{"compound": "Sr-doped rock-salt MgO (2 Sr replacing Mg in 16 formula units)", "system": "single SQS, relaxed to zero stress", "method": "HSE06 on r²SCAN+rVV10 geometries", "remark": "not checked against measurements", "energy relative to 0.875 rock-salt MgO + 0.125 rock-salt SrO [meV per formula unit]": 258.6}